Calculated properties

* InAu₂Bi in Pmmn, indium-site lead, 1/8 substitution: PBEsol substitution energy 0.4 eV
* La₄SbP₂Se in P2/m: LDA density of states within about 0.4 eV of the Fermi level 0.294 states/eV per atom
* In4Se3S in R3m, Pb substituting for In (site 1 of 4), 1 in 16: LDA (remark: doubtful: the moment doesn't fit the electron count, so bands are partly filled on this k-mesh) net spin moment of the cell 0.630 μB, largest spin moment on one atom 0.198 μB
* HfTi2N3 in P4/nmm, O substituting for N (next to 6 Ti), 1 in 24: r2SCAN density of states within about 0.4 eV of the Fermi level 0.384 states/eV per atom
* Pb4Cd3SnSe8 in Pm, neutral Li interstitial, 32-atom cell, from the pure elements: SevenNet-l3i5 (machine-learned potential) formation energy -0.8 eV
* Nb₃VO₁₀ in P1: PBEsol (remark: doubtful) electron effective mass 2.38 m_e
* V₅Sn in Cmmm: AM05 (remark: doubtful: it includes the strain energy of another functional's geometry) formation energy 0.0 eV/atom
* AgCu₂ in I4/mmm, neutral silver-on-copper antisite, Cu-rich limit, 27-atom supercell: PBEsol formation energy -0.1 eV
* MnCr₂GeTe₆ in R3, chromium-site cobalt (site 1 of 2), 1/6 substitution: PBEsol density of states within about 0.4 eV of the Fermi level 0.551 states/eV per atom, spin polarisation near the Fermi level 7.68 %, net spin moment of the cell 24.1 μB, largest spin moment on one atom 3.347 μB
* Hg₂NbF₆ in P3̄1m, neutral mercury vacancy, 27 atoms/cell: LDA density of states within about 0.4 eV of the Fermi level 0.064 states/eV per atom
* HfS₂, hafnium-site titanium in a sheet, 11.1% Ti-doped: PBEsol electron affinity 5.4 eV
* CuSbAs₂ in I4̄2d, antimony-site bismuth, 1/8 substitution: HSE06 density of states within about 0.4 eV of the Fermi level 0.096 states/eV per atom
* PdPt₇Zn₃ in Cm: r2SCAN volume 15 Å³/atom
* Hf3Pt2NiAl3 in P-62m, (10-10) surface, 18.3 Å film: PBEsol surface energy 2.3 J/m2
* NbVO5 in P4/nmm, (100) surface, 13.5 Å film: PBEsol surface energy 0.6 J/m2
* ordered InAs₀.₅Sb₀.₅(100) surface in P4/nmm, 8.5 Å thick: mBEEF (remark: doubtful) density of states within about 0.2 eV of the Fermi level 0.351 states/eV per atom